Simulation summary

DFT (r2SCAN) predicts that the BeCu/AlGaN2 (10-10) interface has an interfacial energy γ of 0.49 J m⁻².

DFT (r2SCAN) predicts that TaCr2 on AlN(0001) has an interfacial energy γ of 2.86 J m⁻².